Calculated properties

Crystal	Space group	Theory	Isochoric specific heat capacity (298 K) [J g⁻¹ K⁻¹]
Co(H2PO4)2·2H2O	P21/c	r2SCAN+U+rVV10	0.884
YNaO2	C2/c	DFT-r2SCAN	0.582
ternesite (Ca5Si2O12S)	-	DFT-r2SCAN	0.727
Sn2CrBaF8	P-1	r2SCAN+U+rVV10	0.463
CsMnCl3·2H2O	Pcca	r2SCAN+U	0.580
AgYSrTe3	P21/m	r2SCAN+rVV10	0.219
CrO5P	Pnma	r2SCAN+U	0.684
V2MgO6	Amm2	DFT-r2SCAN	0.714
MnMgCa3O6	R-3c	r2SCAN+U	0.724
Au3Na2RbAs2	R-3m	r2SCAN+rVV10	0.223
PrInO3	Pnma	DFT-r2SCAN	0.339
HgSrGeSe4	Ama2	r2SCAN+rVV10	0.247